Simulation summary

r2SCAN gives Cᵢ in ZrSi₂ (zirconium disilicide) (#63) (another low site, C next to 3 Si and 2 Zr, 1.83 Å from the nearest ideal Si site) a minimum C-Si distance of 1.85 Å and a minimum C-Zr distance of 2.15 Å.